Computed values

We ran vdW-DF3-opt2 on double perovskite Sr2AlTaO6 [Fm-3m] ((110) biaxial strain, ε = +1.5%) and found that its conduction-band effective mass is 0.83 mₑ.
When M-Nb2O5 (+2% strain along the [110] axis, no transverse cell relaxation) is calculated with DFT-r2SCAN, the conduction-band effective mass is 0.59 mₑ. In the lab, unstrained Nb2O5 (phase not stated) shows an electron mass of 3 m_e (density-of-states).
We ran SCAN on GaAl4PAs4 [R3m] (on the lattice of InAl4PAs4) and found that its conduction-band effective mass is 0.11 mₑ.
When CO2 [Pa-3] (external pressure of 2 GPa) is calculated with HSE06+D3, the conduction-band effective mass is 0.71 mₑ.
We ran rVV10 on C6H9TlF3NO [P21/c] and found that its conduction-band effective mass is 3.31 mₑ.
When AgZn2GaS4 [Ama2] is calculated with mBJ, the conduction-band effective mass is 0.27 mₑ.
We ran HSE06+D3(BJ) on C4H9NO2Se [P-1] (remark: doubtful) and found that its conduction-band effective mass is 1.89 mₑ.
We ran DFT-PBEsol on Cu2InGaO4 [R-3m] and found that its conduction-band effective mass is 0.51 mₑ.
When Y6WS12 [R-3] (-2.4% biaxial strain in the (0001) plane, other dimensions held) is calculated with TASK, the conduction-band effective mass is 0.87 mₑ.
When Mg2HgCdSe4 [P3m1] is calculated with TASK, the conduction-band effective mass is 0.18 mₑ.
When BeCd3S4 [I-42m] (-1% uniaxial strain along [110]) is calculated with AM05, the conduction-band effective mass is 0.18 mₑ.
We ran TASK on Sb4TeSe3Cl4 [P3m1] (-0.8% biaxial strain in the (0001) plane) and found that its conduction-band effective mass is 0.31 mₑ.
We ran DFT-r2SCAN on B4 MgSe (-2.25% strain along the [11-20] axis, no transverse cell relaxation) and found that its conduction-band effective mass is 0.22 mₑ.
When C7H7NO2S4 [P21/c] (external pressure of 3 GPa) is calculated with HSE06+D3 (remark: doubtful), the conduction-band effective mass is 2.61 mₑ.
When Al2CO [R-3m] is calculated with DFT-r2SCAN, the conduction-band effective mass is 0.31 mₑ.
When C [C2/m] ([100] axis strained uniaxially by -0.5%) is calculated with SCC-DFTB (tight binding), the conduction-band effective mass is 0.85 mₑ. In experiments on unstrained C (diamond, Fd-3m), the electron mass is 0.386 m_e (single crystal, conductivity, time-resolved cyclotron resonance).
We ran HSE06+D3 on C18H4F4N4Te4 [P-1] (remark: doubtful) and found that its conduction-band effective mass is 2.52 mₑ.
We ran DFT-PBEsol on AgCdAsS4 [I-4] and found that its conduction-band effective mass is 0.28 mₑ.
When C18H10Cl2O2S2 [P-1] (at 1.5 GPa) is calculated with rVV10 (remark: doubtful), the conduction-band effective mass is 4.62 mₑ.
When Na2CdBr4 [Cmmm] ([001] axis strained uniaxially by -0.75%) is calculated with mTASK, the conduction-band effective mass is 0.72 mₑ.
We ran EV93 on Cs2SnBrCl3I2 [Amm2] and found that its conduction-band effective mass is 0.54 mₑ.
When La2Bi4O8BrCl [I4/mmm] is calculated with DFT-r2SCAN, the conduction-band effective mass is 0.29 mₑ.
When Pb3STeSe [C2/m] ((100) biaxial strain, ε = +2.4%) is calculated with AM05 (remark: doubtful: the gap is so narrow that the bands may be inverted), the conduction-band effective mass is 0.14 mₑ.
When p-chloranil (C6Cl4O2) is calculated with GAM (remark: doubtful), the conduction-band effective mass is 5.09 mₑ.